Q: What does transition-state theory on optB88-vdW//r²SCAN+rVV10 give for (cyclopentadienyl)trimethoxohafnium adsorbed on a full inhibitor layer of acetylacetone (enol) (bound by Hacac → C5H7O2* + ½ H2; 2.7 per nm²) on clean W(110) surface (surface cell area 1.48 nm²) (remark: not checked against measurements; with estimated vibrations)?
A: The Arrhenius activation energy Ea,des for desorption of the intact molecule, T = 250 °C is 0.67 eV, the log10 of the molecular desorption rate constant in s⁻¹ at 150 °C is 10.3, the log10 of the molecular desorption rate constant in s⁻¹ at 250 °C is 11.9 and the log10 of the molecular desorption rate constant in s⁻¹ at 350 °C is 12.9.

Task: estimate the DFT (PBEsol) result for atomic O_ads on the (111) face of Ni [Fm-3m] (surface: unreconstructed (557), step type: A, terrace width: 12.0 Å, step length per O: 7.3 Å, site: fcc hollow at step, coordination: 1 Ni (terrace) + 2 Ni (step foot)).
Answer: vertical distance above the unrelaxed step edge -0.77 Å, lateral distance from the unrelaxed step edge (positive towards the lower terrace) 2.17 Å and shortest oxygen-nickel distance 1.83 Å

Q: What does r²SCAN+rVV10 give for an isolated slab with 5 metal-atom layers built from bulk non-polar Pbcn HfO2 in the (111) orientation (hkl in the 4.9 × 5.7 × 5.2 Å cell setting, NH-for-O substitution at 2 per 48 Å² on each face) (remark: not checked against measurements; it may have no barrier to the lower form; sensitive to the arrangement of H; only metastable)?
A: The separation of cation layers 1 and 2 (layer 1 at the face with the higher vacuum level) is 2.984 Å, the separation of cation layers 2 and 3 (layer 1 at the face with the higher vacuum level) is 3.031 Å, the separation of cation layers 3 and 4 (layer 1 at the face with the higher vacuum level) is 2.971 Å and the separation of cation layers 4 and 5 (layer 1 at the face with the higher vacuum level) is 2.843 Å.

Q: What does rev-vdW-DF2 give for solid Al2(C12H27O4Si)2(Me)4 (C12H27O4Si has SMILES CC(C)(C)O[Si]([O-])(OC(C)(C)C)OC(C)(C)C) (molecular crystal, space group Pnn2, 2 formula units per primitive cell)?
A: The average Al–O bond length is 1.885 Å, the average Al–C bond length is 1.972 Å, the closest intermolecular C···H contact is 2.71 Å, the shortest intermolecular H···H distance is 2.19 Å and the shortest intermolecular C···C distance is 3.73 Å.

Q: What does PBEsol on HSE06 geometries give for P incorporated on the O sublattice in monoclinic Ga2O3 (charge state 0, total spin 1/2, O site with CN = 3 (avg. O–Ga 1.91 Å), point group ≈ Cs) (remark: this charge is never the stable one)?
A: The summed spin population Σρ(Ga) is 0.08 electrons, the summed spin population Σρ(O) is 0.32 electrons and the summed spin population Σρ(P) is 0.60 electrons.

Q: What does r²SCAN+rVV10 give for initially clean amorphous InGaZnO4 with 6.0 O atoms per nm² each replaced by 2 Br (1.16 nm² supercell) (remark: a rebuilt layer, which a real surface needn't reach; from a provisional projection; one patch of a glass that a learned potential made)?
A: The mean ICOHP per Br-Ga bond, added Br with 1 Ga neighbors is -6.91 eV and the ⟨ICOBI⟩(Br–Ga), added Br, CN_Ga = 1 is 0.98.

Task: estimate the DFT (PBEsol) result for a rutile TiO2 supercell (8 formula units) with 1 Sn substituting for Ti ((110) film at +2% biaxial strain, space group Cm, the ideal rutile cell's axes a ≤ b) (remark: not checked against measurements; the cell is polar, so this may be a frozen ferroelectric's response; undoped rutile TiO2 comes out much too soft; includes local shifts around the defects).
Answer: ionic polarization P_ion (nominal charges) 11.6 μC/cm2

Q: What does harmonic transition-state theory on rev-vdW-DF2 give for the reaction AlH3(N(CH3)3)* → AlH3* + N(CH3)3* on Al/Ni-terminated NiAl(110) precovered with 6.4 Cl per nm² (supercell area of 0.94 nm²) (remark: this method missed its lab check on clean surfaces' barriers; the search may have missed a lower arrangement of the layer; only an estimate, as no saddle converged; may be too fast, as any rise to the separated fragments isn't counted)?
A: The log10 of the reactive sticking coefficient at 300 °C, neglecting site blocking by the layer is 0.0.

Q: What does r2SCAN meta-GGA give for LiTaO3 [R3c] (LiNbO3-type phase, under pure shear stress on (11-20) along [1-100]) (remark: past the first instability in r2SCAN)?
A: The interatomic distance of the most elongated Ta-O neighbor pair at 17.5% applied shear strain is 2.470 Å, the interatomic distance of the most elongated Ta-O neighbor pair at 18.4% applied shear strain is 2.532 Å, the interatomic distance of the most elongated Ta-O neighbor pair at 19.2% applied shear strain is 2.614 Å and the interatomic distance of the most elongated Ta-O neighbor pair at 21% applied shear strain is 3.015 Å.

Task: estimate the r²SCAN+rVV10 result for the ligand transfer O* + SOCl2 → O-SOCl* + Cl*, which hands Cl to a top In atom (originally bonded to 5 O) on clean (111) surface of bixbyite In2O3 (1.78 nm² supercell) (remark: not checked against measurements; the ligand ends on another atom).
Answer: energy of reaction, separated reactants to product -2.65 eV and lowest reaction energy found among the sites, separated reactants to product -2.90 eV

Task: estimate the r²SCAN+rVV10//rev-vdW-DF2 result for the (01-11) surface of Ni2Al3 [P-3m1] (outer planes as cut: Ni/Al/Ni/Al at depths of 0.0/0.5/1.1/1.4 Å, axes: 4.0 × 4.0 × 4.9 Å) (remark: not checked against measurements).
Answer: workfunction 4.6 eV

Task: estimate the HSE06-D3(BJ)//r²SCAN+rVV10 result for the reaction N-H* + Ru(tmm)(CO)3 → N-Ru(CO)3(tmm·H)* (with one of the surface's NH2 pulled off it and onto the Ru in the product's settled form, so that the unit has no bond to the surface; Ru(tmm)(CO)3 = tricarbonyl(trimethylenemethane)ruthenium) on AlN(0001) with 3/4 ML NH2 and 1/4 ML NH3 on the top-layer Al atoms (surface cell area 1.00 nm²) (remark: r2SCAN+rVV10 missed its lab check on barriers; a lower path may exist; other bonds change too; the polar slab has an unscreened field).
Answer: ΔE‡ (from the adsorbed state) 2.70 eV and transition-state energy referenced to the reactants at infinite separation 2.17 eV

Q: What does DD-r²SCAN give for interstitial Zn in zinc-blende Si0.5Ge0.5 (alloy with ordered site occupancies, energetically preferred defect structure taken separately for each charge) (remark: not checked against measurements)?
A: The defect relaxation volume in charge state +2 at EF = E_VBM is 13.3 Å3, the Ω_rel for q = +2 with EF at the conduction-band minimum is 8.0 Å3, the strain derivative of the defect formation energy, dE_f/dε, for biaxial tension in the (001) plane, q = +2, EF at the VBM is -94 meV/% and the linear coefficient of E_f(ε) for uniaxial stress in the [110] direction, ε > 0 in tension, charge state +2, εF at the VBM is -45 meV/%.

Q: What does HSE06 hybrid DFT give for interstitial-type O defect near the boundary of non-crystalline HfO2 on non-crystalline In3GaZn2O8 (z = 2.8 Å into a-HfO2 (z = 0 at interface 1), bonding neighbors: q = +2, 3 Hf + 1 O, and q = -2, 3 Hf) (remark: one site in one model; the defect moves or rebonds away from this site; a charge may be bound only by the small cell; this method missed its lab check)?
A: The isotropic 17O hyperfine parameter at the most spin-polarized atom in charge state +1 is -36.4 MHz.

Q: What does r²SCAN ΔSCF on r²SCAN+rVV10 geometries give for a surface Al atom (bonded to 9 Al, and to Al of the adsorbate; 0.1 Å above the adsorbate-free surface's top heavy atom) beside intact adsorbed AlCl3 on clean Al(111) surface (coverage 0.91 × 10¹⁴ cm⁻²) (remark: its lab check passed, but had no case like this)?
A: The EB(Al 2p3/2) (EF = 0, calibrated to one experimental line) is 72.41 eV, the Al 2p3/2 CLS relative to the substrate component is -0.24 eV, the Al 2p3/2 initial-state shift vs. the substrate line is -0.25 eV and the final-state contribution to the Al 2p3/2 core-level shift relative to the substrate peak is 0.01 eV.

Q: What does PBEsol on HSE06 geometries give for a complex of B incorporated on the Ga sublattice and interstitial N in GaN (charge +2, spin 1/2, about Cs symmetry, nucleus: B with 3 N at 1.45 to 1.47 Å, part of the defect, 1.45 Å from the atom with the most spin)?
A: The isotropic hyperfine parameter a for ¹¹B is -13.9 MHz, the ¹¹B anisotropic hyperfine constant b (A∥ = a + 2b) is 2.20 MHz, the ¹¹B quadrupolar coupling constant CQ is 3.85 MHz and the Voronoi spin population of the atom is -0.003 electrons.